α-cristobalite SiO2(101) slab bearing 4.9 single silanols (≡Si-OH) per square nanometer of surface, band of the Si-O stretch of OH bonded to Ga and Si (one mode per cell) at the reacting site before the step Ga-O-H* + HfCl4 → Ga-O-HfCl3* + HCl (earlier: GaMe3 binds at O-H and loses Me as CH4, then H2O replaces the grafted group's Me with OH, releasing CH4 (twice)), 1.6 nm² cell by rev-vdW-DF2 (remark: such values missed their lab check in r2SCAN+rVV10) -> harmonic wavenumber 790 cm-1